DFT results

compound, symmetry, theory, remark, result
TiMn₂N, "P4/mmm, no. 123", r2SCAN+rVV10, the magnetic order is undecided, largest atomic magnetic moment 3.26 μB; saturation magnetization 0.00 T; absolute DOS spin polarization at E_F 0.0 %
MgMn₂Cr₂O₈, "Imm2, no. 44", r2SCAN+U, -, largest atomic magnetic moment 2.70 μB; saturation magnetization 0.00 T; E(lowest non-FM order) − E(FM) -2 meV per magnetic atom
LiFe₆PdN₂, "P4/mmm, no. 123", r²SCAN, -, largest atomic magnetic moment 3.03 μB; saturation magnetization 1.76 T; absolute DOS spin polarization at E_F 63 %; E(lowest non-FM order) − E(FM) 28 meV per magnetic atom
Li₂CrO₃, "Cm, no. 8", r2SCAN+U, -, largest atomic magnetic moment 2.44 μB; saturation magnetization 0.00 T; E(lowest non-FM order) − E(FM) -30 meV per magnetic atom